First-principles data

With SevenNet-0 (machine-learned potential), we obtain for the (11-20) lead metastannate surface in R-3 (10.9 Å film) a surface energy of 0.54 J/m². Calculations on the (110) delta-lithium metaaluminate surface (6.9 Å film) with LAK (remark: doubtful: it includes the strain energy of another functional's geometry) yield a surface energy of 2.23 J/m². Calculations on the (101) MgB$_{2}$S$_{4}$ surface in I4/m (12.3 Å film) with PBEsol+D3 (remark: doubtful: it includes the strain energy of another functional's geometry) yield a surface energy of 0.61 J/m². With r²SCAN, we obtain for the (100) surface of Au3In4Sn2 in I-4m2 (9.3 Å film) a surface energy of 0.59 J/m². Calculations on the (001) La$_{5}$Ir$_{2}$ surface in C2/c (3.6 Å film) with r²SCAN yield a surface energy of 0.89 J/m². With r²SCAN+SOC, we obtain for the (0001) surface of Pt3Te8 in R-3 (7.2 Å film) (remark: doubtful: it includes the strain energy of another functional's geometry) a surface energy of 0.35 J/m². With vdW-DF2, we obtain for the (100) K$_{2}$CdGeO$_{4}$ surface in I-4 (11.8 Å film) (remark: doubtful: it includes the strain energy of another functional's geometry) a surface energy of 0.58 J/m². Calculations on the (110) full-Heusler TiCo$_{2}$Sn surface (8.5 Å film) with GGA-PBEsol yield a surface energy of 1.81 J/m². With HISS, we obtain for the (101) Zr$_{5}$Ag surface in P4/mmm (12.2 Å film) (remark: doubtful: it includes the strain energy of another functional's geometry) a surface energy of 1.84 J/m². Calculations on the (100) SrIn$_{2}$I$_{4}$ surface in C2/m (12.2 Å film) with HSE yield a surface energy of 0.03 J/m². Calculations on the (0001) V$_{2}$WMo$_{2}$ surface in R-3m (8.9 Å film) with HSE (remark: doubtful: it includes the strain energy of another functional's geometry) yield a surface energy of 3.31 J/m². With r²SCAN, we obtain for the (100) surface of TaRhNiZn in I-4m2 (5.8 Å film) a surface energy of 2.46 J/m². Calculations on the (010) CrCo$_{2}$ surface in Cmcm (6.4 Å film) with AM05 (remark: doubtful: it includes the strain energy of another functional's geometry) yield a surface energy of 3.76 J/m². With r²SCAN, we obtain for the (10-10) TiPdAl surface in P6$_{3}$/mmc (3.8 Å film) a surface energy of 2.00 J/m². Calculations on the (11-20) surface of HfV3In2C2 in P3m1 (7.6 Å film) with PET-MAD-S 1.6 (machine-learned potential) yield a surface energy of 2.20 J/m². With GGA-PBEsol, we obtain for the (110) surface of PtAgO2 in C2/m (8.8 Å film) a surface energy of 1.72 J/m². With SevenNet-0 (machine-learned potential), we obtain for the (110) FeCoAl$_{2}$ surface in Fm-3m (4.0 Å film) a surface energy of 2.07 J/m². With SevenNet-l3i5 (machine-learned potential), we obtain for the (110) MnPt$_{4}$Ni$_{5}$ surface in P4/m (8.4 Å film) a surface energy of 2.06 J/m². Calculations on the (001) Al$_{2}$VO$_{5}$ surface in Cmcm (14.3 Å film) with r²SCAN yield a surface energy of 1.06 J/m². With r²SCAN+rVV10, we obtain for the (101) Z-phase NbCrN surface (11.1 Å film) a surface energy of 3.99 J/m². Calculations on the (110) BaAg$_{2}$SiSe$_{2}$Te$_{2}$ surface in Fmm2 (14.5 Å film) with HSE yield a surface energy of 0.18 J/m². Calculations on the (110) Hf$_{2}$VC$_{3}$ surface in I4/mmm (9.0 Å film) with PET-OMAD-S (machine-learned potential) yield a surface energy of 1.56 J/m². With HISS, we obtain for the (001) Ti$_{2}$Te surface in I4/mmm (13.1 Å film) (remark: doubtful: it includes the strain energy of another functional's geometry) a surface energy of 2.26 J/m². Calculations on the (110) Ag$_{2}$Cu$_{7}$ surface in I4/mmm (7.7 Å film) with SOGGA (remark: doubtful: it includes the strain energy of another functional's geometry) yield a surface energy of 1.64 J/m². With SevenNet-0 (machine-learned potential), we obtain for the (11-20) BaPtAl$_{2}$ surface in R3m (8.7 Å film) a surface energy of 0.68 J/m². With GGA-PBEsol, we obtain for the (110) surface of NdCrO4 in I41/amd (5.1 Å film) a surface energy of 0.60 J/m². Calculations on the (11-20) SrIrZnSn surface in R3m (6.6 Å film) with r²SCAN yield a surface energy of 0.99 J/m². Calculations on the (111) cubic potassium hexabromoiridate surface (5.9 Å film) with HSE (remark: doubtful: it includes the strain energy of another functional's geometry) yield a surface energy of 0.06 J/m². Calculations on the (010) barium magnesium tetrafluoride surface in Cmc2$_{1}$ (21.9 Å film) with PET-MAD-S 1.6 (machine-learned potential) yield a surface energy of 0.40 J/m². With GGA-PBEsol, we obtain for the (001) TaPt$_{2}$ surface in I4/mmm (8.4 Å film) a surface energy of 2.57 J/m². Calculations on the (110) Mo$_{2}$IrCo surface in P4/mmm (7.6 Å film) with DFT-LDA (remark: doubtful: it includes the strain energy of another functional's geometry) yield a surface energy of 3.43 J/m². Calculations on the (10-10) Hf$_{6}$PtP$_{2}$ surface in P-62m (6.3 Å film) with WC (remark: doubtful: it includes the strain energy of another functional's geometry) yield a surface energy of 1.89 J/m².